{"formula": "aluminum selenide Al₂Se₃", "sg": "Cmc2₁, #36", "xc": "HSEsol", "formation energy [eV atom⁻¹]": -0.97, "observed": "Al2Se3 (monoclinic, Cc): formation enthalpy -566.9 kJ/mol (298.15 K)"}